First-principles data

Formula	Space group	Method	Remark	Density of states within about 0.4 eV of the Fermi level [states/eV per atom]
YTe₂	P4/nmm, tetragonal	vdW-DF-C09	doubtful	0.161